At the B3LYP level, Cd4Te3Se [P-43m] (-1.6% biaxial strain in the (001) plane) shows a calculated energy band gap of 1.65 eV.
According to HSE06, FeCo₄Ni [P6/mmm] (cell parameters taken from FeCo₄Pt) has a calculated energy band gap of 0.00 eV.
At the vdW-DF2 level, SrSnF6 [R-3m] shows a calculated energy band gap of 4.13 eV.
According to PBEsol, Ga₅Al₃Bi₈ [Amm2] (cell parameters taken from Ga₅Al₃Sb₈) has a calculated energy band gap of 0.00 eV.
At the HSE06+D3 level, C₄H₈N₂O₂Se [P-1] (+1% biaxial strain parallel to (010), zero out-of-plane strain) shows a calculated energy band gap of 3.42 eV.
At the PBEsol+U level, MgGd3O [R-3m] shows a calculated energy band gap of 0.00 eV.
At the r²SCAN level, BaAg₂Ga [R-3m] shows a calculated energy band gap of 0.00 eV.
According to HSE06+D3(BJ), VS₃ [P-1] ([100], [010] shear strain component = +3%) (remark: doubtful) has a calculated energy band gap of 1.38 eV.
According to vdW-DF3-opt2, zinc-blende beryllium sulfide [F-43m] (under biaxial strain of -2% in the (001) plane) has a calculated energy band gap of 2.86 eV. In the lab, unstrained BeS (F-43m) shows a band gap of 5.5 eV.
According to HISS, Ti2MoRuN4 [P-6m2] has a calculated energy band gap of 0.00 eV.
According to ωB97X, C₂₄H₁₅F₆O₈PSe₈ [P-1] (cell parameters taken from C₂₄H₁₅F₆O₈PS₈) (remark: doubtful) has a calculated energy band gap of 3.27 eV.
According to PBEsol+DMFT, Ti₂Mo₅Co [Pmmm] has a calculated energy band gap of 0.00 eV.
At the HSE06 level, LiIrSn₂O₆ [R3] (cell parameters taken from LiIrPb₂O₆) shows a calculated energy band gap of 1.02 eV.
According to HSE06+D3(BJ), VH₄ [Cccm] has a calculated energy band gap of 0.00 eV.
According to HSE06+D3(BJ), Hf₂ZrS₄Te₂ [P3m1] has a calculated energy band gap of 0.00 eV.
At the HSE06 level, RbYbSe2 [R-3m] (+0.5% biaxial strain in the (0001) plane) (remark: doubtful: two programs disagree under PBEsol; 4f levels left out) shows a calculated energy band gap of 2.89 eV.
At the HSE06 level, Pd₃SnSSe₄ [P3m1] shows a calculated energy band gap of 0.00 eV.
At the r2SCAN+rVV10 level, Hf₃Mo₂Se₉Te [P3m1] (at 0.5 gigapascals) shows a calculated energy band gap of 0.00 eV.
According to BEEF-vdW, SrCu3O4 [Pm-3n] has a calculated energy band gap of 0.00 eV.
According to LDA, Au₅NiBi [P4/mmm] has a calculated energy band gap of 0.00 eV.
According to HSE06+D3, C₂N₂ (cyanogen) [Pbca] (at 1 gigapascals) has a calculated energy band gap of 6.00 eV.
According to LDA, tetragonal TiIr (uniaxial strain ε = +0.8% along [110]) has a calculated energy band gap of 0.00 eV. In experiments on unstrained TiIr (phase not stated), the band gap is 0 eV (a metal, no gap).
At the PBEsol+DMFT level, Cd5CuO6 [P31m] shows a calculated energy band gap of 1.47 eV.
According to HSE06, CsRbPtC₂ [P3m1] has a calculated energy band gap of 1.94 eV.
At the HSE06 level, SbGa3Se4Te2 [Cm] (+1.6% uniaxial strain along [100]) shows a calculated energy band gap of 1.41 eV.
According to HSE06, Sr₉Cd₄Bi₉ [Pbam] (+2% biaxial strain parallel to (010), zero out-of-plane strain) has a calculated energy band gap of 0.00 eV.
According to HSE06, SrCuMnGe2 [I-4m2] (+3% uniaxial strain along [001], other dimensions held) has a calculated energy band gap of 0.00 eV.
According to HSE06+D3(BJ), SeTe [C2/m] (+2% biaxial strain parallel to (001), zero out-of-plane strain) has a calculated energy band gap of 0.00 eV. Experimentally, unstrained Se0.5Te0.5 (alloy, P3121) has an optical gap of 0.75 eV (approximate, nominal composition, optical absorption).
At the PBEsol level, Sr₃PtAl₂InGe₂ [Amm2] (cell parameters taken from Sr₃PtAl₂InSn₂) shows a calculated energy band gap of 0.00 eV.
At the WC level, MoCo₄Pt [F-43m] shows a calculated energy band gap of 0.00 eV.
At the HSE06 level, Cu₂SrGeS₄ [I-42m] shows a calculated energy band gap of 2.11 eV. In experiments on Cu2SrGeS4 (trigonal), the band gap is 2.8 eV.
According to LDA, C6H10Cl4N4Sn [P-1] (at 1.5 GPa) has a calculated energy band gap of 1.48 eV.